When tungsten bronze K₂LaTa₅O₁₅ is calculated with r²SCAN, the energy separation between the two highest valence bands is 0.00 eV. When C₁₂H₁₅Cl₂NO₂S in No. 9 is calculated with r2SCAN+rVV10, the energy separation between the two highest valence bands is 0.00 eV. We ran r²SCAN on alpha-quartz-type GaAsO₄ and found that its energy separation between the two highest valence bands is 0.00 eV. When Li₄Pt₃O₈ in No. 166 is calculated with r²SCAN, the energy separation between the two highest valence bands is 0.48 eV. We ran r²SCAN on BaCaSn in No. 62 and found that its energy separation between the two highest valence bands is 0.00 eV. When NbON in No. 1 is calculated with r²SCAN, the energy separation between the two highest valence bands is 0.09 eV. When C7H6N4O4 in P-1 is calculated with r2SCAN+rVV10, the energy separation between the two highest valence bands is 0.02 eV. We ran r2SCAN+rVV10 on InGaSeS in P3m1 and found that its energy separation between the two highest valence bands is 0.46 eV. When perovskite BiInO₃ in No. 33 is calculated with r²SCAN, the energy separation between the two highest valence bands is 0.00 eV. When LaSnSbO₆ in No. 149 is calculated with r²SCAN, the energy separation between the two highest valence bands is 0.04 eV. We ran r2SCAN+rVV10 on AgScTe₂ in No. 115 and found that its energy separation between the two highest valence bands is 0.00 eV. We ran r²SCAN on TbYSi₂O₇ in No. 5 and found that its energy separation between the two highest valence bands is 0.08 eV. We ran r²SCAN on zabuyelite (Li2CO3) in C2/c and found that its energy separation between the two highest valence bands is 0.04 eV. We ran r2SCAN+rVV10 on C₁₂H₉ClN₄O₆ in No. 4 and found that its energy separation between the two highest valence bands is 0.00 eV. We ran r2SCAN+rVV10 on Rb₂PbMgCl₆ in No. 225 and found that its energy separation between the two highest valence bands is 0.55 eV. We ran r²SCAN on BaB₂S₄ in No. 66 and found that its energy separation between the two highest valence bands is 0.00 eV. When alpha-Mg₂C₃ is calculated with r²SCAN, the energy separation between the two highest valence bands is 0.00 eV. When Rb2PtCl2F4 in I4/mmm is calculated with r²SCAN, the energy separation between the two highest valence bands is 0.00 eV. We ran r2SCAN+rVV10 on C₉H₁₅NO₄ in No. 2 and found that its energy separation between the two highest valence bands is 0.02 eV. When C₈H₁₇B₁₀NO in No. 4 is calculated with r2SCAN+rVV10, the energy separation between the two highest valence bands is 0.00 eV. When C₁₁H₁₂Cl₂ in No. 2 is calculated with r2SCAN+rVV10, the energy separation between the two highest valence bands is 0.15 eV. When RbK2AlAs2 in Ibam is calculated with r2SCAN+rVV10, the energy separation between the two highest valence bands is 0.32 eV. We ran r²SCAN on TlTaS3 in Pnma and found that its energy separation between the two highest valence bands is 0.06 eV. We ran r²SCAN on NbSbO5 in C2/c and found that its energy separation between the two highest valence bands is 0.31 eV. We ran r2SCAN+rVV10 on C18H8BrClF2O3 in P-1 and found that its energy separation between the two highest valence bands is 0.00 eV. We ran r2SCAN+rVV10 on Ga2GeTe in I-42d and found that its energy separation between the two highest valence bands is 0.00 eV. We ran r2SCAN+rVV10 on RhPCl2 in P3m1 and found that its energy separation between the two highest valence bands is 0.00 eV. When SmZrF₇ in No. 14 is calculated with r²SCAN, the energy separation between the two highest valence bands is 0.00 eV. We ran r²SCAN on Ag6Mo2O7ClF3 in P3m1 and found that its energy separation between the two highest valence bands is 0.18 eV. When Tl2ZnSnCl6 in P1 is calculated with r2SCAN+rVV10, the energy separation between the two highest valence bands is 0.52 eV. When Li₃ScI₆ in No. 5 is calculated with r2SCAN+rVV10, the energy separation between the two highest valence bands is 0.00 eV. When Li₂DyYS₄ in No. 10 is calculated with r²SCAN, the energy separation between the two highest valence bands is 0.07 eV.